Computed values

We ran r²SCAN on Ca4In3Sn (P4/mmm) and found that its worst-axis resistivity scaling figure of merit ρ0 × λ is 16.6 ×10⁻¹⁶ Ω m².
When Y6IrAg5 (Cmmm) is calculated with r²SCAN, the worst-axis resistivity scaling figure of merit ρ0 × λ is 18.2 ×10⁻¹⁶ Ω m².
When LaIrPdGe2 (P4/nmm) is calculated with r²SCAN, the worst-axis resistivity scaling figure of merit ρ0 × λ is 32.9 ×10⁻¹⁶ Ω m².
We ran r²SCAN on Sr2Au3In4Ga (P-4m2) and found that its worst-axis resistivity scaling figure of merit ρ0 × λ is 28.7 ×10⁻¹⁶ Ω m².
We ran r²SCAN+rVV10 on La5Zn2N2 (Ima2) and found that its worst-axis resistivity scaling figure of merit ρ0 × λ is 84.5 ×10⁻¹⁶ Ω m².
When YMg3Ni8 (R3m) is calculated with r²SCAN, the worst-axis resistivity scaling figure of merit ρ0 × λ is 12.4 ×10⁻¹⁶ Ω m².
When CaSc2Ni2 (P4/mbm) is calculated with r²SCAN, the worst-axis resistivity scaling figure of merit ρ0 × λ is 16.0 ×10⁻¹⁶ Ω m².
We ran r²SCAN on Y2Au3Zn4Al (P-4m2) and found that its worst-axis resistivity scaling figure of merit ρ0 × λ is 19.5 ×10⁻¹⁶ Ω m².
When LaYPd4Ge2 (P-6m2) is calculated with r²SCAN, the worst-axis resistivity scaling figure of merit ρ0 × λ is 19.8 ×10⁻¹⁶ Ω m².
When CaCu5In2 (Immm) is calculated with r²SCAN, the worst-axis resistivity scaling figure of merit ρ0 × λ is 12.8 ×10⁻¹⁶ Ω m².
When Nb2RhZn (Pmmm) is calculated with r²SCAN, the worst-axis resistivity scaling figure of merit ρ0 × λ is 10.4 ×10⁻¹⁶ Ω m².
We ran r²SCAN+U on Ba2EuNpO6 (P-1) and found that its worst-axis resistivity scaling figure of merit ρ0 × λ is 624 ×10⁻¹⁶ Ω m² and its transport spin polarisation is 34 %.
We ran r²SCAN on Sc3PtSn3 (C2/m) and found that its worst-axis resistivity scaling figure of merit ρ0 × λ is 46.9 ×10⁻¹⁶ Ω m².
When Ti3Fe5As4 (Pm) is calculated with r²SCAN, the worst-axis resistivity scaling figure of merit ρ0 × λ is 77.9 ×10⁻¹⁶ Ω m².
When V2MoRh9 (R3m) is calculated with r²SCAN, the worst-axis resistivity scaling figure of merit ρ0 × λ is 13.7 ×10⁻¹⁶ Ω m².
When Y4CoAu3 (P4/mmm) is calculated with r²SCAN, the worst-axis resistivity scaling figure of merit ρ0 × λ is 20.2 ×10⁻¹⁶ Ω m² and the transport spin polarisation is 23 %.
We ran r²SCAN on MgAg5Ga6 (C2/m) and found that its worst-axis resistivity scaling figure of merit ρ0 × λ is 14.1 ×10⁻¹⁶ Ω m².
We ran r²SCAN on Ca3Mg2Ag (Cmmm) and found that its worst-axis resistivity scaling figure of merit ρ0 × λ is 15.1 ×10⁻¹⁶ Ω m².
We ran r²SCAN on Hf2Ga (I4/mcm) and found that its worst-axis resistivity scaling figure of merit ρ0 × λ is 15.5 ×10⁻¹⁶ Ω m².
When Tb3Co2Ge4 (C2/m) is calculated with r²SCAN, the worst-axis resistivity scaling figure of merit ρ0 × λ is 48.3 ×10⁻¹⁶ Ω m².
When La2YbNiPt2Pb3 (Amm2) is calculated with r²SCAN, the worst-axis resistivity scaling figure of merit ρ0 × λ is 49.9 ×10⁻¹⁶ Ω m².
We ran r²SCAN on Nb3Fe8Ir (R3m) and found that its worst-axis resistivity scaling figure of merit ρ0 × λ is 20.8 ×10⁻¹⁶ Ω m² and its transport spin polarisation is 31 %.
We ran r²SCAN on La4RhSb (C2/c) and found that its worst-axis resistivity scaling figure of merit ρ0 × λ is 50.6 ×10⁻¹⁶ Ω m².
When ZrRhIn2 (Cmcm) is calculated with r²SCAN, the worst-axis resistivity scaling figure of merit ρ0 × λ is 50.5 ×10⁻¹⁶ Ω m².
When Sc2NiZn3 (R-3m) is calculated with r²SCAN, the worst-axis resistivity scaling figure of merit ρ0 × λ is 11.5 ×10⁻¹⁶ Ω m².
We ran r²SCAN on Mo2Si (I4/mcm) and found that its worst-axis resistivity scaling figure of merit ρ0 × λ is 14.1 ×10⁻¹⁶ Ω m².
When Y2Al2Ge (Cmcm) is calculated with r²SCAN, the worst-axis resistivity scaling figure of merit ρ0 × λ is 45.1 ×10⁻¹⁶ Ω m².
When Ca2NbPt4Ge3 (P-4m2) is calculated with r²SCAN, the worst-axis resistivity scaling figure of merit ρ0 × λ is 28.3 ×10⁻¹⁶ Ω m².
When Ca2Au15Bi2 (R-3m) is calculated with r²SCAN, the worst-axis resistivity scaling figure of merit ρ0 × λ is 26.1 ×10⁻¹⁶ Ω m².
When Sr3In4Ge2 (C2/m) is calculated with r²SCAN, the worst-axis resistivity scaling figure of merit ρ0 × λ is 151 ×10⁻¹⁶ Ω m².
We ran r²SCAN on AgGa2Sn (C2/c) and found that its worst-axis resistivity scaling figure of merit ρ0 × λ is 19.8 ×10⁻¹⁶ Ω m².
When SrAuZn2In (Imm2) is calculated with r²SCAN, the worst-axis resistivity scaling figure of merit ρ0 × λ is 16.6 ×10⁻¹⁶ Ω m².